First-principles data

[rev-vdW-DF2//r2SCAN+rVV10] NiCl₂(101̄4) surface, reaction Ni(dmae)2* → Ni vacancy + Ni(dmae)2(g) (dmae = 2-dimethylaminoethoxide) at a top Ni atom (originally bonded to 5 Cl), 1.44 nm² cell (remark: not checked against measurements; another spin state is close in energy): energy change on desorption of the etch product = 2.92 eV
[RPBE//r2SCAN+rVV10] amorphous ZrF4, reaction Zr(acac)* + 3 F* → Zr vacancy + ZrF3(acac)(g) at a top Zr atom (originally bonded to 6 F), 1.39 nm² cell (remark: not checked against measurements; one site of one small amorphous model): energy change on desorption of the etch product = 1.13 eV
[ωB97M-V//r2SCAN+rVV10] fluorinated (1̄11)-oriented slab of monoclinic HfO₂ with 18.3 × 10¹⁴ fluorine atoms per cm², reaction Hf(NH2)4* → Hf vacancy + Hf(NH2)4(g) at a top Hf atom (originally bonded to already come out onto the surface, 6.3 Å from its site, and has 6 F), in a rebuilt form of the surface, 1.31 nm² cell (remark: not checked against measurements; the surface has many rebuilt forms, and lower ones may exist; the surface is metastable, as it has a lower form): energy change on desorption of the etch product = 4.58 eV
[HSE06-D3(BJ)//r2SCAN+rVV10] ZnF₂(110) surface, reaction Zn(acac)2* → Zn vacancy + Zn(acac)2(g) at a top Zn atom (originally bonded to 5 F), 1.65 nm² cell (remark: not checked against measurements; a state may be metastable; crowded by its periodic images): energy change on desorption of the etch product = 2.35 eV
[HSE06-D3(BJ)//r2SCAN+rVV10] MgCl₂(101̄4) surface, reaction Mg(NMe2)* + Cl* → Mg vacancy + MgCl(NMe2)(g) at a top Mg atom (originally bonded to 5 Cl), 1.56 nm² cell (remark: not checked against measurements): energy change on desorption of the etch product = 3.96 eV
[rev-vdW-DF2//r2SCAN+rVV10] CuCl₂(001) surface, reaction Cu(OCH3)* + Cl* → Cu vacancy + CuCl(OCH3)(g) at a top Cu atom (originally bonded to 4 Cl), 1.67 nm² cell (remark: not checked against measurements; a lower magnetic state may exist; its electronic state is in doubt): energy change on desorption of the etch product = 3.03 eV
[ωB97M-V//r2SCAN+rVV10] HfF₄(100) with one added HfF₄ unit, reaction Hf(NH3)* + 4 F* → HfF4(NH3)(g) at the added Hf atom (originally bonded to 6 F), 1.52 nm² cell (remark: not checked against measurements): energy change on desorption of the etch product = 2.73 eV
[r2SCAN+rVV10] amorphous AlF3, reaction AlBr* + 2 F* → Al vacancy + AlF2Br(g) at a top Al atom (originally bonded to 5 F), 1.39 nm² cell (remark: not checked against measurements; one site of one small amorphous model): energy change on desorption of the etch product = 4.24 eV
[RPBE//r2SCAN+rVV10] β-ZrF₄(100) slab with one ZrF₄ unit added, reaction Zr(hfac)3* + F* → ZrF(hfac)3(g) at the added Zr atom (originally bonded to 6 F), 1.54 nm² cell (remark: not checked against measurements; crowded by its periodic images): energy change on desorption of the etch product = -1.57 eV
[ωB97M-V//r2SCAN+rVV10] fluorinated β-Ga₂O₃ (010) surface with an F coverage of 11.6 nm⁻², reaction Ga(acac)* + 2 F* → Ga vacancy + GaF2(acac)(g) at a top Ga atom (originally bonded to 3 F and 2 O), 1.37 nm² cell (remark: not checked against measurements; the surface is metastable, as it has a lower form): energy change on desorption of the etch product = 4.91 eV
[RPBE//r2SCAN+rVV10] δ-ZnCl2(100), reaction Zn(acac)2* → Zn vacancy + Zn(acac)2(g) at a top Zn atom (originally bonded to 4 Cl), 1.82 nm² cell (remark: not checked against measurements): energy change on desorption of the etch product = -0.70 eV
[rev-vdW-DF2//r2SCAN+rVV10] amorphous Al₂O₃ surface with an F coverage of 7.2 nm⁻², reaction Al(Me2amd)* + 2 F* → Al vacancy + AlF2(Me2amd)(g) (Me2amd = N,N'-dimethylacetamidinate) at a top Al atom (originally bonded to 2 O and 2 F), 1.11 nm² cell (remark: not checked against measurements; one patch of a glass that a learned potential made; the surface is metastable, as it has a lower form): energy change on desorption of the etch product = 2.68 eV